DFT results

According to vdW-DF3-opt1, the (010) surface of Sc2CuGe2 (C2/m) (8.1 Å film) has a density of states within about 0.2 eV of the Fermi energy of 0.807 states/eV per atom.